Calculations on In vacancy in Mg2In2Se5 in P-3m1 (in the growth that favours it most) with r²SCAN+rVV10 with HSE06 band edges (remark: further charges may be stable) yield a defect formation energy with EF halfway between the VBM and CBM of 1.77 eV. With r²SCAN, we obtain for a random alloy of Ta0.5Ti0.5Fe2 in No. 194 an energy of mixing of 6.8 meV atom⁻¹, an interaction parameter of mixing Ω_mix of 0.082 eV per shared site, a net spin magnetic moment per atom of 1.27 μ_B/atom, a density ρ of 9.36 g/cm^3 and an excess volume over the linear Vegard interpolation between end members of -0.2 %. Calculations on MgZn4S5 in P3m1 with r²SCAN with HSE06 band edges yield a p-type limit of EF − EV of -0.14 eV. With r²SCAN, we obtain for CuAlTeSe in I212121 a formation energy from the elements of -0.6 eV atom⁻¹. Calculations on a germanium–oxygen divacancy (V_{Ge}–V_{O}) in quartz-type germania with PBE0 (remark: the host may rearrange around v_Ge–v_O(0); v_Ge–v_O(0) may not be converged; v_Ge–v_O can rearrange into a lower defect; v_Ge can rearrange into a lower defect) yield an Eb (energy cost of separating the pair) for (V_{Ge}-V_{O})⁰ from V_{Ge}⁰ + V_{O}⁰ of 3.81 eV. With r²SCAN with HSE06 band edges, we obtain for P on the Si site (P_{Si}) in wurtz-kesterite copper zinc silicon sulfide an unpaired electron number in the q = +1 state of 0.00, an unpaired electron number in the q = 0 state of 1, an unpaired electron number in the q = -1 state of 0.00 and an unpaired electron number in the q = -2 state of 1. With r²SCAN+U, we obtain for the (01-12) facet of MoGaF6 in No. 148 (terminated by F over 2 F) a local magnetic moment of the topmost Mo atoms of 1.52 Bohr magnetons. With r²SCAN, we obtain for the (011) surface of Zn3(AsO4)2 in P21/c (ending in O (out of AsO) over Zn, O, As (out of AsO) and O) an occupied surface-state energy relative to the VBM of 0.36 eV and a mean tensile surface stress (τ11 + τ22)/2 of 0.9 N/m. With DD-RSH-CAM, we obtain for a Te vacancy (V_{Te}) in ZnTmCsTe3 in No. 63 (on the 8f position with (x, y, z) = (0, 0.38, 0.55)) (remark: further charges may be stable; 4f levels left out) a trap level Et − Ev (+2/0) of 1.02 eV and a trap depth Ec − Et (+2/0) of 1.44 eV. With DD-RSH-CAM, we obtain for Zn on In's site in In(SeO3)(OH) in P-1 (site 2i at 0.31 0.69 0.49) (remark: further charges may be stable) a trap level Et − Ev (+2/+1) of 1.44 eV, a trap depth Ec − Et (+2/+1) of 5.45 eV, a trap level Et − Ev (+1/-1) of 2.12 eV and a trap depth Ec − Et (+1/-1) of 4.76 eV. Calculations on a random alloy of Cu2Zn0.75Co0.25GeS4 in I-42m with r²SCAN yield an energy of mixing of 0.1 meV atom⁻¹, an interaction parameter of mixing Ω_mix of 0.003 eV per shared site, a net spin magnetic moment per atom of 0.00 μ_B/atom, a density ρ of 4.42 g/cm^3 and an excess volume over the linear Vegard interpolation between end members of -0.1 %. Calculations on the (111) surface of Co2TaAl in Fm-3m (ending in half a plane of Al over Co) with r²SCAN yield a work function φ of 4.5 eV.